Q: What does r²SCAN give for monoclinic CuScS2 (C2/m)?
A: The distance to the next valence band is 0.18 eV.

Task: estimate the r²SCAN result for monoclinic YBi15O24 (Pm).
Answer: distance to the next valence band 0.02 eV

Q: What does r²SCAN give for tetragonal NaAc(CN2)2 (I422)?
A: The distance to the next valence band is 0.27 eV.

Task: estimate the r²SCAN result for tetragonal Ca2NF (I4_1/amd).
Answer: distance to the next valence band 0.00 eV

Task: estimate the r²SCAN result for monoclinic CaLaGa3O7 (P2_1).
Answer: distance to the next valence band 0.00 eV

Q: What does r2SCAN+rVV10 give for triclinic C11H12N4O (P-1)?
A: The distance to the next valence band is 0.34 eV.

Task: estimate the r2SCAN+rVV10 result for trigonal CdGa2Br2Cl6 (P-3).
Answer: distance to the next valence band 0.41 eV

Task: estimate the r2SCAN+rVV10 result for tetragonal AgCuIn2Se4 (I-4).
Answer: distance to the next valence band 0.00 eV